amorphous InGaZnO4 (cooled at 270 K/ps), O atom (bonded to 1 In, 1 Ga and 2 Zn; 3.64 Å from the defect) at interstitial H (charge +1; as a hydroxyl; nearest metals Ga at 2.4 Å, In at 2.6 Å, In at 2.8 Å, Zn at 2.9 Å and Ga at 3.1 Å) by DFT (r2SCAN) (remark: not checked against measurements; a learned potential made the glass; without the cell's charged background, about 0.2 eV higher per unit of positive charge; with the core hole its sign may differ) → initial-state O 1s binding-energy shift (relative to its element's mean in the defect-free film) 0.13 eV, initial-state O 1s binding-energy shift (relative to the same atom without the defect) 0.17 eV